Calculated properties

r²SCAN gives a (110) slab of cubic Yb-Tl compound YbTl<sub>3</sub> [#221] a work function of 3.68 eV.
GGA-PBEsol predicts that a (102) slab of tetragonal calcium copper silicide (CaCu<sub>2</sub>Si<sub>2</sub>) [#139] has a work function of 3.61 eV.
r²SCAN gives a (0001) slab of hexagonal iron indium germanide (Fe<sub>3</sub>InGe<sub>2</sub>) [#191] a work function of 5.00 eV.
r²SCAN predicts that a (0001) slab of rhombohedral Co-Al compound Co<sub>3</sub>Al<sub>4</sub> [#166] has a work function of 4.59 eV.
r²SCAN gives a (112) slab of tetragonal Mn-Rh-Pt compound Mn<sub>6</sub>RhPt [#123] a work function of 4.57 eV.
r²SCAN predicts that a (10-1) slab of monoclinic Li-Mg-Au compound Li<sub>3</sub>MgAu<sub>2</sub> [#12] has a work function of 3.32 eV.
r²SCAN gives a (310) slab of cubic niobium aluminum carbide (Nb<sub>3</sub>Al<sub>2</sub>C) [#213] a work function of 4.13 eV.
r²SCAN gives a (211) slab of cubic Ir-Cu compound Ir<sub>3</sub>Cu [#221] a work function of 5.19 eV.
r²SCAN gives a (01-18) slab of rhombohedral Hf-Zr-Co compound Hf<sub>2</sub>ZrCo<sub>9</sub> [#166] a work function of 4.30 eV.
r²SCAN gives a (021) slab of orthorhombic Pd-Cu-Ga compound PdCu<sub>5</sub>Ga<sub>2</sub> [#55] a work function of 4.60 eV.
r²SCAN gives a (310) slab of tetragonal V-Zn compound V<sub>4</sub>Zn<sub>5</sub> [#139] a work function of 3.66 eV.
r2SCAN+rVV10 gives the (110) facet of Heusler TbCu2In a work function of 3.65 eV.